Simulation summary

| Compound | Symmetry | Case | Functional | Result |
|---|---|---|---|---|
| In4Ga3P3Sb4 | #1 | aluminum dopant on an indium site (Al(In)) (site 2 of 4), 1 of 8 replaced | r²SCAN | lattice constant a 4.286 Å; lattice constant b 9.574 Å; lattice constant c 10.50 Å; mean distance from the doped site to its 4 nearest neighbours 2.646 Å; change in volume per atom -1.275 % |
| MgCdZn2Te4 | #160 | arsenic dopant on a tellurium site (As(Te)) (next to 1 Cd and 3 Zn), 1 of 16 replaced | HSE | calculated widest gap near the Fermi level 1.790 eV; calculated gap between filled and empty levels 0.000 eV |